First-principles data

Task: estimate the r²SCAN with a full core hole result for an O atom (neighbours Ga at 1.88 Å (which has 4 O), Ga at 1.91 Å (5 O), In at 2.16 Å (5 O)) in amorphous In-Ga-O with In:Ga = 1:1 (defect-free, quenched sample 5, 1 eV broadening, energy scale calibrated to ZnO's measured peak) (remark: not checked against measurements; a learned potential made the glass).
Answer: peak cross-section of the O K-edge absorption (1st of 3 peaks) 1.15 Mb, peak cross-section of the O K-edge absorption (2nd of 3 peaks) 0.63 Mb and peak cross-section of the O K-edge absorption (3rd of 3 peaks) 0.57 Mb

Q: What does PBEsol ΔSCF on r²SCAN+rVV10 geometries give for a C atom (bonded to 3 H and C; 0.6 Å above the adsorbate-free surface's top heavy atom; one of 2 alike) of intact adsorbed AlEt3 on amorphous HfO2 bearing 6.7 fluorine atoms per square nanometer (coverage 0.84 per nm²) (remark: not checked against measurements; one small patch, and a learned potential made the glass; the surface is metastable, as it has a lower form)?
A: The core-level C 1s binding-energy shift (relative to C bonded to 3 H and C in gaseous AlEt3) is -0.49 eV.